First-principles data

* the reaction CH3CH(CH3)OH* → CH3CH(CH3)O* + H* on Ru(0001) precovered with 2.0 CH2CHCHCH2 per nm², 1.02 nm² cell: rev-vdW-DF2 TS O···H distance (bond cleavage) 1.42 Å, imaginary frequency of the transition state (magnitude, rigid slab) 1100 cm⁻¹, q_ads(TS), net Bader charge -0.40 e, ZPE(TS) − ZPE(reactant state) -0.23 eV
* CH₃CH(CH₃)OH* → CH₃CH(CH₃)O* + H* on Mo(110) precovered with 5.3 Br/nm², slab area 1.12 × 10⁻¹⁴ cm² per cell: rev-vdW-DF2 TS O···H distance (bond cleavage) 1.31 Å, imaginary frequency of the transition state (magnitude, rigid slab) 1341 cm⁻¹, q_ads(TS), net Bader charge -0.44 e, ZPE(TS) − ZPE(reactant state) -0.20 eV
* the reaction H2O* → OH* + H* on Ir(111) precovered with 2.5 Me-amd per nm², 1.61 nm² cell, Me-amd: N,N'-dimethylacetamidinate: rev-vdW-DF2 TS O···H distance (bond cleavage) 1.41 Å, imaginary frequency of the transition state (magnitude, rigid slab) 1081 cm⁻¹, q_ads(TS), net Bader charge -0.25 e, ZPE(TS) − ZPE(reactant state) -0.14 eV